Calculated properties

| Compound | Symmetry | System | Method | Remark | Magnetic moment per atom [μB/atom] | lab value |
|---|---|---|---|---|---|---|
| AlB2-type MnB$_2$ | #191 | +1.12% shear deformation between [1$\bar{1}$00] and [0001] | r2SCAN | - | 0.00 | unstrained MnB2 (AlB2 type, P6/mmm): saturation moment per atom 0.0833 μB (bulk magnetic measurements) |
| AuPd$_2$V | #63 | - | HSE06 | not the ground state | 0.63 | - |
| Co$_4$FeZr | #216 | (001) biaxial strain, ε$_∥$ = -3.6%, ε$_⊥$ = 0 | GAM | - | 1.33 | - |
| Zn$_4$NiPt$_5$ | #123 | - | TASK | - | 0.13 | - |
| SnPdGd | #189 | - | MVS | - | 2.42 | - |
| CrOF2 | P4/mmm | - | MS0 | not the ground state | 0.50 | - |
| Co4Fe3Ni | P-4m2 | - | PBEsol | - | 1.80 | - |
| VTiS$_3$Se | #6 | - | BEEF-vdW | - | 0.18 | - |
| NiFe$_3$ | #10 | uniaxial strain ε = +1% along [100] | PBEsol | - | 2.05 | - |
| Ir$_3$Fe | #139 | - | r2SCAN | - | 0.89 | - |
| ReCl6 | P-31m | +2% biaxial strain in the (0001) plane, other dimensions held | rev-vdW-DF2 | - | 0.14 | - |
| CrZrSb | #62 | - | PBEsol+SOC | - | 0.00 | - |
| Fe6PtPdAg2 | P4mm | - | PBEsol | - | 1.70 | - |
| Pt$_2$VS$_6$ | #148 | FM state | HSE06 | doubtful: the run may have ended in a false, metastable or unconverged electronic or spin state | 0.17 | - |
| V$_2$Sc$_2$AsP$_3$O$_{16}$ | #8 | FM state | r2SCAN | - | 0.17 | - |
| C$_{14}$H$_{24}$N$_2$NiO$_{15}$P$_4$ | #15 | - | optB86b-vdW+U | - | 0.03 | - |
| Ba2Cu2Cr2TeS5 | Pm | - | HSEsol | - | 0.50 | - |
| PuGe2 | C2/c | +2.25% uniaxial strain along [001] | r2SCAN | - | 0.00 | - |
| Pt$_3$Pd$_2$Co$_3$ | #156 | - | TM | - | 0.94 | - |
| MnUBa$_2$S$_6$ | #225 | uniaxial strain ε = +1% along [110] | HISS | - | 0.50 | - |
| ZnCoMn$_2$ | #216 | - | M06-SX | not the ground state | 2.58 | - |
| CoPtAl2 | P1 | - | r2SCAN | - | 0.26 | - |
| rutile VO2 | P42/mnm | +2.25% shear strain between [110] and [001] | HSE06 | - | 0.33 | - |
| GaCoSrO$_6$ | #149 | - | v2-sregTM | - | 0.44 | - |